## amorphous InGaZnO4 of low density (5.24 g/cm³), In atom (with a share of the trapped electrons; neighbours O at 2.10, 2.25, 2.26 and 2.30 Å; nearest metal In at 2.74 Å; 1.98 Å from the defect) at an O vacancy holding one H (charge -1; as H on metal; the missing O was bonded to 2 In and 1 Ga; nearest metals In at 1.6 Å, In at 2.0 Å, In at 2.9 Å, In at 3.5 Å and Ga at 3.5 Å)
HSE06 ΔSCF on r2SCAN geometries results
remark: not checked against measurements; a learned potential made the glass; metals trap two of the electrons, and in HSE06 such forms are almost never as stable as charge +1; without the cell's charged background, about 0.2 eV higher per unit of positive charge
core-level In 3d binding-energy shift (relative to its element's mean in the defect-free film): -0.15 eV

## In₂O₃ in the amorphous phase, In atom (neighbours O at 2.06, 2.11, 2.15, 2.21, 2.21 and 2.57 Å; nearest metal In at 3.20 Å; 2.77 Å from the defect) at interstitial H (charge +1; as a hydroxyl; nearest metals In at 2.6 Å, In at 2.6 Å, In at 2.8 Å, In at 2.8 Å and In at 3.5 Å)
HSE06 ΔSCF on r2SCAN geometries results
remark: not checked against measurements; a learned potential made the glass; without the cell's charged background, about 0.2 eV higher per unit of positive charge
core-level In 3d binding-energy shift (relative to its element's mean in the defect-free film): 0.08 eV

## amorphous phase of In-Ga-Zn-O with 2:1:1 cation stoichiometry, In atom (neighbours O at 2.05, 2.07, 2.11 and 2.31 Å; H at 1.88 Å; nearest metal Ga at 3.12 Å; 1.88 Å from the defect) at an O vacancy holding one H (charge +1; as H on metal; the missing O was bonded to 4 In; nearest metals In at 2.0 Å, In at 2.3 Å, In at 2.5 Å, In at 2.7 Å and In at 3.6 Å)
r2SCAN ΔSCF results
remark: not checked against measurements; a learned potential made the glass; without the cell's charged background, about 0.2 eV higher per unit of positive charge
core-level In 3d binding-energy shift (relative to its element's mean in the defect-free film): 0.13 eV

## amorphous phase of In-Ga-Zn-O with 3:1:2 cation stoichiometry, In atom (with a share of the trapped electrons; neighbours O at 2.07, 2.13, 2.27 and 2.34 Å; nearest metal In at 2.97 Å; 1.72 Å from the defect) at an O vacancy (charge 0; the missing O was bonded to 4 In; nearest metals In at 1.7 Å, In at 2.1 Å, In at 2.2 Å, In at 2.4 Å and Ga at 3.4 Å)
HSE06 ΔSCF on r2SCAN geometries results
remark: not checked against measurements; a learned potential made the glass; includes a lasting rearrangement of the glass
core-level In 3d binding-energy shift (relative to its element's mean in the defect-free film): -0.75 eV